- CH3CHI adsorbed on Ir(111) precovered with 4.8 I per nm², 1.03 nm² cell: rev-vdW-DF2 (remark: an adsorbed state may be short-lived) shortest C–Ir bond length between adsorbate and surface 2.06 Å, shortest I–Ir bond length between adsorbate and surface 2.68 Å, largest C-H bond length inside the adsorbate 1.11 Å, C–C bond length in the adsorbate 1.51 Å, d(C–I) in the adsorbate 2.27 Å